DFT results

When monoclinic CoCu [C2/m] is calculated with PBEsol, the a is 12.76 Å, the b-axis lattice constant is 2.448 Å, the cell parameter along the c axis is 4.389 Å, the volumetric mass density is 9.359 g/cm³, the mean nearest-neighbour (NN) spacing is 2.412 Å and the angle β between the conventional lattice vectors a and c is 107.9 deg.

When trigonal YMoSe3 [P3m1] is calculated with PBE+D3(BJ), the a is 3.942 Å, the cell parameter along the c axis is 9.510 Å, the volumetric mass density is 5.472 g/cm³, the mean nearest-neighbour (NN) spacing is 2.553 Å and the mean layer spacing is 9.510 Å.